gas-phase dissociation ZrH(iPr)3⁺ (rearranged) → Zr(iPr)3 + H⁺ / ωB97M-V//ωB97X-D3(BJ) (remark: not checked against measurements) / fragmentation energy at 0 K: 9.85 eV
the gas-phase dissociation Zr(OMe)4(SMe2)⁺ → Zr(OMe)3(SMe2)⁺ + OCH3 / ωB97M-V//ωB97X-D3(BJ) (remark: not checked against measurements) / fragmentation energy at 0 K: 1.28 eV
gas-phase dissociation AsH2(hmds)⁻ (in loosely held pieces) → AsH2⁻ + hmds, hmds: bis(trimethylsilyl)amido / ωB97M-V//ωB97X-D3(BJ) (remark: not checked against measurements) / fragmentation energy at 0 K: 1.82 eV
gas-phase dissociation NbPhF4⁺ → NbF4⁺ + Ph / ωB97M-V//ωB97X-D3(BJ) (remark: not checked against measurements) / fragmentation energy at 0 K: 1.79 eV
gas-phase dissociation Hf(NH2)2(NMe2)⁺ → Hf(NH2)2 + NMe2⁺ (rearranged) / ωB97M-V//ωB97X-D3(BJ) (remark: not checked against measurements; the spin-orbit correction may lower a closed shell slightly too much) / fragmentation energy at 0 K: 3.89 eV
the gas-phase dissociation CoCl2(AsH3)⁻ (in loosely held pieces) → CoCl(AsH3) + Cl⁻ / ωB97M-V//ωB97X-D3(BJ) (remark: not checked against measurements) / fragmentation energy at 0 K: 2.12 eV
the gas-phase dissociation TeCl(NiPr2)⁺ → TeCl + NiPr2⁺ (rearranged) / ωB97M-V//ωB97X-D3(BJ) (remark: not checked against measurements; the ion is at best metastable) / fragmentation energy at 0 K: -1.06 eV
gas-phase dissociation TeMe(NHtBu)⁻ → TeMe + NHtBu⁻ / ωB97M-V//ωB97X-D3(BJ) (remark: not checked against measurements) / fragmentation energy at 0 K: 1.30 eV